Simulation summary

r²SCAN run on Li2P4S11 (C2) finished: ΔH_f = -0.47 eV atom⁻¹
r²SCAN run on Sr4O2(SO4)S (P1) finished: ΔH_f = -2.54 eV atom⁻¹
r²SCAN run on Be3Zn3P4 (P-43m) finished: ΔH_f = -0.07 eV atom⁻¹
r²SCAN run on GdFe5Al4 (Pmmm) finished: magnetization M = 0.44 μ_B/atom
r²SCAN+rVV10 run on Co3Ga2 (I4/mmm) (remark: the magnetic order is undecided) finished: magnetization M = 0.55 μ_B/atom
HSE06 run on K5Sr4Ta5Tc4O27 (P4/mmm) finished: calculated band gap = 1.40 eV
r²SCAN run on B4C (Cmc2_1), (112) slab (remark: may be polar) finished: surface energy γ = 3.52 J/m^2
r²SCAN+U run on O3-LiCrO2 finished: volumetric mass density = 4.33 g/cm³, ΔE vs. competing phases = -139 meV atom⁻¹
r²SCAN run on BaMnIn3 (Pm-3m) finished: average volume per atom = 28.4 Å^3/atom
HSE06 run on Cu2MgSnS4 (Pm) finished: calculated band gap = 0.18 eV [experiment: Cu2MgSnS4 (I-42m): band gap 1.6 eV]
r²SCAN run on Rh4O3 (P-4m2) (remark: the magnetic order is undecided) finished: magnetization M = 0.20 μ_B/atom
r²SCAN+rVV10 run on CrThS3 (Pnma), (111) surface finished: surface energy γ = 1.03 J/m^2